Calculated properties

* baddeleyite-type hafnia, S substitutional on O complexed with a Sn substitutional on Hf, charge -1, spin 1/2, on the O site with 3 Hf at a mean 2.08 Å, about C1 symmetry, nucleus: Sn with 4 O at 2.04 to 2.27 Å and 1 S at 2.38 Å, part of the defect and with the most spin: HSE06 (remark: this charge is never the stable one) net spin on the atom (in its Voronoi cell) 0.355 electrons, net s spin on the atom (in its PAW sphere) 0.444 electrons, net p spin on the atom (in its PAW sphere) 0.033 electrons, net d spin on the atom (in its PAW sphere) 0.001 electrons, net f spin on the atom (in its PAW sphere) 0.004 electrons
* A-lanthana, Zr substitutional on La complexed with an O vacancy defect, charge +2, spin 1/2, on the O site with 4 La at a mean 2.39 Å, about C3v symmetry, nucleus: Zr with 6 O at 2.14 to 2.18 Å, part of the defect, 4.04 Å from the atom with the most spin: HSE06 net spin on the atom (in its Voronoi cell) 0.052 electrons, net s spin on the atom (in its PAW sphere) 0.003 electrons, net d spin on the atom (in its PAW sphere) 0.027 electrons
* wurtzite aluminum nitride, Li substitutional on Al complexed with a Sc substitutional on Al, charge +1, spin 3/2, about Cs symmetry, nucleus: Sc with 4 N at 2.03 to 2.08 Å, part of the defect, 3.02 Å from the atom with the most spin: DD-PBE0 on HSE06 geometries net spin on the atom (in its Voronoi cell) -0.001 electrons
* 4H-silicon carbide, F substitutional on C complexed with a Sc substitutional on Si, 4H polytype, charge -1, spin 1/2, on the hexagonal site of Si and the quasi-cubic site of C, about Cs symmetry, nucleus: Si with 4 C at 1.84 to 1.89 Å, 5.16 Å from the atom with the most spin, mean of 2 alike: HSE06 net spin on the atom (in its Voronoi cell) 0.007 electrons, net s spin on the atom (in its PAW sphere) 0.001 electrons, net p spin on the atom (in its PAW sphere) 0.002 electrons, net d spin on the atom (in its PAW sphere) 0.001 electrons
* baddeleyite (zirconium dioxide), Nb substitutional on Zr complexed with a Sc substitutional on Zr, charge +1, spin 1/2, about C1 symmetry, nucleus: Nb with 7 O at 1.87 to 2.32 Å, part of the defect, 4.27 Å from the atom with the most spin: HSE06 (remark: a lower, rearranged state exists) net spin on the atom (in its Voronoi cell) 0.000 electrons
* zircon-type hafnium orthosilicate, Ti substitutional on Hf complexed with a Si vacancy defect, charge -3, spin 1/2, about Cs symmetry, nucleus: Ti with 6 O at 1.75 to 2.39 Å, part of the defect, 3.73 Å from the atom with the most spin: HSE06 net spin on the atom (in its Voronoi cell) 0.002 electrons, net d spin on the atom (in its PAW sphere) 0.002 electrons
* alpha-quartz silicon dioxide, Hf substitutional on Si complexed with a Mg substitutional on Si, charge -1, spin 1/2, about C1 symmetry, nucleus: Si with 4 O at 1.61 to 1.65 Å, 4.15 Å from the atom with the most spin: DD-PBE0 on HSE06 geometries (remark: HSE06, which gave the structure, may spread the hole too far) net spin on the atom (in its Voronoi cell) 0.000 electrons
* sapphire (aluminum oxide), Pt substitutional on Al, charge -1, spin 1, about C3 symmetry, nucleus: O with 4 Al at 1.81 to 2.01 Å, 4.23 Å from the atom with the most spin, mean of 3 alike: r2SCAN on HSE06 geometries net spin on the atom (in its Voronoi cell) 0.005 electrons